First-principles data

DFT (r2SCAN) predicts that hexagonal NaPt3B (P6/mmm, no. 191) has a Fermi-level DOS including spin-orbit effects of 0.28 per eV per atom and a cohesive energy E_c including the spin-orbit interaction of 5.01 eV per atom.
DFT (r2SCAN) predicts that orthorhombic WNi3Rh4 (Pmma, no. 51) has a Fermi-level DOS including spin-orbit effects of 1.03 per eV per atom and a cohesive energy E_c including the spin-orbit interaction of 5.35 eV per atom.